First-principles data

Within rVV10, chromium germanium carbide MAX phase is found to have a volume of 11.5 Å³/atom.